First-principles data

DD-r²SCAN gives the germanium–zinc complex (Ge_In–Zn_In) in bixbyite indium oxide [Ia-3, #206] (in its lowest form at each charge) (remark: not checked against measurements) a lowest principal value of the elastic dipole (positive if it expands the crystal) (charge 0) of -19.7 eV, a middle principal value of the elastic dipole (positive if it expands the crystal) (charge 0) of -15.6 eV and a highest principal value of the elastic dipole (positive if it expands the crystal) (charge 0) of -14.0 eV.

RPBE on rescaled rev-vdW-DF2 geometries predicts that S diffusion toward the bulk at the Pd(111) surface (1.7 S atoms/nm², from its most stable site up to 2.15 Å deep to that 2.15 to 4.3 Å deep) (remark: not checked against measurements; a host atom moved far off its site; the saddle leads to a state with a displaced host atom) has an overall barrier (without zero-point energy) of 1.35 eV.

PBEsol ΔSCF on r²SCAN+rVV10 geometries predicts that a Si atom (bonded to 3 H and Si; one of 2 alike) of intact adsorbed Si2H6 on amorphous HfO2 bearing 6.7 fluorine atoms per square nanometer (coverage 0.84 per nm²) (remark: not checked against measurements; one small patch, and a learned potential made the glass; the surface is metastable, as it has a lower form) has a core-level Si 2p3/2 binding-energy shift (relative to Si bonded to 3 H and Si in gaseous Si2H6) of -0.02 eV.

HISS predicts that the oxygen–vacancy complex (O_N–V_N) in β-silicon nitride [P6_3/m, #176] (on the N site with 3 Si neighbours at a mean 1.73 Å and the N site with 3 Si neighbours at a mean 1.74 Å, net spin 1 μB at charge -1 and 0 μB at charge -2) (remark: such values missed their lab check) has a vertical emission energy if radiative (electron capture at charge -1) of 0.89 eV, a vertical photoionization energy (electron release from charge -2) of 2.81 eV, a vertical emission energy if radiative (hole capture at charge -2) of 3.81 eV and a vertical photoionization energy (hole release from charge -1) of 5.73 eV.

HSE06 on r²SCAN geometries predicts that interstitial Na at the perfect screw dislocation in Ge [Fd-3m] (Burgers vector 1/2⟨110⟩, line along ⟨110⟩, core structure: glide set, reconstructed with a double period, one defect per 16.1 Å of line) (remark: the same calculation in r2SCAN missed its lab check in Si; the clean core has a lower form, which was corrected for; an electronic state is unsure) has a binding energy to the dislocation (positive if they attract, Fermi level 0.17 eV above the valence band) of 1.10 eV and a binding energy to the dislocation (positive if they attract, Fermi level 0.42 eV above the valence band) of 1.10 eV.

PBEsol gives the band of the bend of OH bonded to Hf and Si (one mode per cell) at the reacting site after the step Hf-O-H* + SiMe3(NMe2) → Hf-O-SiMe3* + HNMe2 (earlier: HfCl4 binds at O-H and loses Cl as HCl, then H2O replaces the grafted group's Cl with OH, releasing HCl (three times)) on α-cristobalite SiO2(101) slab bearing 4.9 single silanols (≡Si-OH) per square nanometer of surface (1.6 nm² cell) (remark: not checked against measurements; another conformer than in r2SCAN+rVV10; a dipole slope is far from the other methods'; the product may have lower forms) an infrared intensity (per cell, field normal to the surface) of 22 km/mol.

optB88-vdW//rev-vdW-DF2 predicts that SiH2I2* → SiHI2* + H* on the Ni-terminated (100) surface of δ-Ni2Si (b < a < c setting) with 2.9 PF3/nm² preadsorbed (1.05 nm² cell) (remark: not checked against measurements; the layer rearranges into a higher form than its reference, and a lower one may exist; a pose with a barely broken bond is lower; an adsorbate has partly split; an adsorbed state may be short-lived; it may split as it lands) has a reaction energy (each species adsorbed separately) of -0.22 eV.

PBEsol gives a (110) superlattice of perovskite CaTiO3 and CaZrO3 (1 and 1 cation planes in turn, stress-free, space group P21/c, pseudocubic axes a ≤ b, single domain at 0 K and fixed strain) (remark: the same calculation in r2SCAN+rVV10 missed its lab check; r2SCAN+rVV10 overestimates undoped CaTiO3's permittivity) a mean static permittivity of 35.9, a static permittivity normal to the layers of 38.7, a static permittivity along a of 39.6, a static permittivity along b of 40.4 and a static permittivity along c of 27.9.

harmonic transition-state theory on r²SCAN+rVV10//rev-vdW-DF2 gives cyclo[CH(SiI3)CHCHCHCH]* -> (Cp)* + SiI3* on Si-terminated Mo5Si3(110) (remark: the same calculation in rev-vdW-DF2 missed its lab check on barriers; the barrier may be far too high, as the path may not begin at the reactant's lowest pose; DFT didn't follow the whole path) a log10 of the forward rate constant in s⁻¹ (200 °C) of 3.2, a log10 of the forward rate constant in s⁻¹ (300 °C) of 5.2, a log10 of the forward rate constant in s⁻¹ (400 °C) of 6.6, a log10 of the backward rate constant in s⁻¹ (300 °C, per site at unit coverages) of 0.5 and a log10 of the reaction probability per collision from the gas (300 °C) of 0.0.

r²SCAN ΔSCF on r²SCAN+rVV10 geometries predicts that a C atom (in C5H5MgO3; bonded to H and 2 C; C-C 1.36 to 1.50 Å) of the adsorbed product of the step O-Mg(C5H5)* + O3 → O-Mg(C5H5O3)* (earlier: MgCp2 binds at O-H and loses Cp as CpH) on hydroxylated MgO(111), with 13.1 bridging OH per nm² (coverage 1.09 per nm²) (remark: not checked against measurements; the product may have lower forms) has a core-level C 1s binding-energy shift (relative to C bonded to H, 2 C and Mg in gaseous MgCp2) of -3.08 eV, an initial-state part of the C 1s shift (relative to C bonded to H, 2 C and Mg in gaseous MgCp2) of -2.10 eV and a final-state (screening) part of the C 1s shift (relative to C bonded to H, 2 C and Mg in gaseous MgCp2) of -0.98 eV.

DD-PBE0 on HSE06 geometries predicts that Sc on Al's site next to Zr on Al's site in wurtzite AlN [P63mc] (charge 0, spin 1/2, about C1 symmetry, nucleus: Al with 4 N at 1.88 to 1.89 Å, 5.31 Å from the atom with the most spin) (remark: the isotropic part lacks core polarization) has an isotropic ²⁷Al hyperfine coupling a of 15.0 MHz and an axial ²⁷Al hyperfine coupling b (A∥ = a + 2b) of 0.73 MHz.

LAK on r²SCAN geometries gives SrTiO3 in the cubic Pm-3m structure with 1.23% of the O atoms replaced by H (6.2×10²⁰ cm⁻³) (periodic array of neutral dopants, at the undoped r2SCAN lattice, no spin-orbit coupling) (remark: the same calculation in HSE06 missed its lab check) a Fermi level above the valence band edge of 2.685 eV, an optical effective mass of the electrons of 0.785 m_e and a unscreened plasma energy of 1.04 eV.

r²SCAN + Kubo-Greenwood on PBEsol geometries gives fluorine atoms randomly occupying rhodium lattice sites in rhodium (Rh) [Fm-3m, #225] (5.8 per 100 lattice sites, atoms at rest, averaged over directions) (remark: many defects may have changed form on relaxing) a residual resistivity of 21.7 μΩ cm and a residual resistivity per defect concentration of 3.8 μΩ cm per % of sites.

TASK predicts that interstitial O near the interface of amorphous SiO2 on amorphous InGaZnO4 (model 2) (1.1 Å into the amorphous SiO2 from interface 2, bonded to 1 In + 1 O at charge +1, bonded to 3 In at charge -2) (remark: one site in one model; a metastable level in HSE06; the glass itself may hold the carrier; includes a wider rearrangement of the stack; the defect moves or rebonds away from this site; not converged with the cell's size; the same calculation in HSE06 missed its lab check) has a transition level above valence band of amorphous InGaZnO4 (-1/-2) of 0.02 eV.

r2SCAN gives dissolved Cd in Ti5Si3 [P63/mcm] (rich limits set by the pure elements or spontaneous vacancies, ignoring other compounds) (remark: this method missed its lab check; this route is in doubt) an equilibrium activation energy of diffusion by Ti vacancies, from its most stable site (Ti-rich) of 6.60 eV and an equilibrium activation energy of diffusion by Ti vacancies, from its most stable site (Si-rich) of 4.11 eV.

PBEsol on HSE06 geometries gives the iron–hydrogen complex (Fe_Ga–H_i) in β-gallium oxide (charge 0, spin 2, on the Ga site with 6 O at a mean 2.00 Å, about C1 symmetry, nucleus: O with 3 Ga at 1.85 to 2.08 Å and 1 Fe at 2.07 Å, 2.07 Å from the atom with the most spin) an isotropic ¹⁷O hyperfine coupling a of -9.45 MHz, an axial ¹⁷O hyperfine coupling b (A∥ = a + 2b) of -2.20 MHz, a quadrupole coupling eQVzz/h of ¹⁷O of -2.94 MHz and a net spin on the atom (in its Voronoi cell) of 0.073 electrons.

PW6B95-D3(BJ)//ωB97X-D3(BJ) predicts that the gas-phase ligand exchange WH2Cl4 + SiH4 → WH3Cl3 + SiH3Cl (remark: not checked against measurements) has a reaction enthalpy at 298 K of -39.2 kJ/mol.

PBEsol at r²SCAN's lattice gives Sn on Si's site next to interstitial C in diamond cubic Si [Fd-3m] (charge -1, Cs symmetry, local vibrational mode: the highest of 4 found about its light atoms) (remark: the defect has a further local mode, which wasn't calculated) a harmonic wavenumber (64-site cell, one k-point) of 1040 cm-1.

B3LYP-D4/C-PCM with no outer waters predicts that aqueous [Te(C6H4O2)(OH)2] (seesaw, singlet, ligand bound by 2 phenolic O; ligand, in any protonation state: catecholate) has a O-H bond length of the most positive H of 0.976 Å, a zero-point energy of 297.2 kJ/mol and a coordination number of Te of 4.

r²SCAN on r²SCAN+rVV10 geometries predicts that a Si atom (in C2H6FSi; bonded to F and 2 C, and to 2 Mo of the surface) of reacted SiMe3F (split into C2H6FSi (on Mo) and CH3 (on Mo)) on uncovered (110) face of molybdenum (coverage 0.89 per nm²) (remark: other products may be lower) has a Bader charge of Si (ground state) of 1.76 e, a Bader charge of Si (with the core hole, counting its charge) of 1.14 e and an adsorbate's gain of Bader electrons with the core hole (which overstates the charge transfer) of 0.92.

rev-vdW-DF2 gives SiH2Cl2 adsorbed on Si-terminated Mo3Si(110) precovered with 8.9 Si per nm² (1.35 nm² cell) (remark: this method missed its lab check on clean surfaces) an adsorption energy (negative if bound) of -0.44 eV.

DD-RSH-CAM predicts that lead substituting for magnesium (Pb_Mg) in CdMg3Te4 [P-43m, #215] (an ordered alloy) has a distance from the Pb atom to its nearest neighbour, Te (charge +2) of 2.84 Å, a displacement of the Pb atom from the lattice site (charge +2) of 0.01 Å, a distance from the Pb atom to its nearest neighbour, Te (charge 0) of 3.10 Å and a displacement of the Pb atom from the lattice site (charge 0) of 0.02 Å.

r²SCAN on HSE06 geometries gives the carbon–vacancy complex (C_B–V_B) in c-boron nitride (charge +1, spin 3/2, about Cs symmetry, nucleus: N with 1 C at 1.45 Å and 2 B at 1.56 Å, 2.82 Å from the atom with the most spin) (remark: in a test radical the isotropic part was over 25% off the all-electron value) an isotropic ¹⁴N hyperfine coupling a of 19.2 MHz and an axial ¹⁴N hyperfine coupling b (A∥ = a + 2b) of 7.12 MHz.

r²SCAN with HSE06 band edges gives platinum substituting for silicon (Pt_Si) in hafnon (hafnium silicate) (remark: a further charge may be stable) a highest stable charge of 2 e and a lowest stable charge of -4 e.